Computed values

We ran r2SCAN on Gd4GeO8 (space group Pnma) (remark: without LO-TO splitting) and found that its maximum zone-center phonon frequency (no LO-TO splitting) is 769 cm-1. We ran r2SCAN on marcasite-type NiSe2 (space group Pnnm) (remark: without LO-TO splitting) and found that its maximum zone-center phonon frequency (no LO-TO splitting) is 263 cm-1.